Ba2V2O7 in P-1, no. 2, temp. 300 K
functional: r2SCAN
lattice contribution to the thermal conductivity: 1.1 W m-1 K-1
lattice thermal conductivity κ_pure of isotopically pure material: 1.1 W m-1 K-1
κph with boundary scattering for 100 nm grains: 0.97 W m-1 K-1
phonon thermal diffusivity: 0.57 mm²/s
isochoric heat capacity Cv: 1.93 MJ/(m³ K)
heat-capacity-weighted anharmonic linewidth (% of frequency): 3.5